DFT results

A substitutional Au impurity at the Zn site (Au_Zn) in MgZn₇Se₈ (space group F4̄3m, No. 216) (an ordered alloy, on the 4b site with 4 Se neighbours at a mean 2.47 Å) was studied in DD-RSH-CAM (remark: a charge may not be stable; this method missed its lab check), where its highest stable charge equals 1 e and its lowest stable charge equals -1 e. Within DD-RSH-CAM, a substitutional Ir impurity at the Pb site (Ir_Pb) in tetragonal lead titanium oxide (space group P4mm, No. 99) is found to have a highest stable charge of 2 e and a lowest stable charge of -1 e. The Ru interstitial (Ruᵢ) in tungstic oxide (WO₃) (space group P2₁/c, No. 14) was studied in HSE06 (remark: a lower state may be missing; a further charge may be stable; this method missed its lab check), where its highest stable charge equals 6 e and its lowest stable charge equals 0.00 e. The Mn interstitial (Mnᵢ) in Al₈SbAs₇ (space group F4̄3m, No. 216) (an ordered alloy) was studied in DD-RSH-CAM (remark: a lower state may be missing; a further charge may be stable; this method missed its lab check), where its highest stable charge equals 2 e and its lowest stable charge equals 0.00 e. phosphorus atom replacing tungsten in a free-standing 2H-WS₂ monolayer was studied in HSE06, where its highest stable charge equals 1 e and its lowest stable charge equals -1 e. Within HSE06, a substitutional Bi impurity at the P site (Bi_P) in InAl₃P₄ (space group P4̄3m, No. 215) (an ordered alloy) is found to have a highest stable charge of 1 e and a lowest stable charge of 0.00 e. Within DD-RSH-CAM, a substitutional Cr impurity at the Y site (Cr_Y) in yttrium aluminum garnet (Y₃Al₅O₁₂) (remark: the carriers may be the host's own; a charge may not be stable; this method missed its lab check) is found to have a highest stable charge of 3 e. As on S's site in galena (PbS) (space group Fm-3m) was studied in HSE06 (remark: this method missed its lab check), where its highest stable charge equals 0.00 e and its lowest stable charge equals -1 e.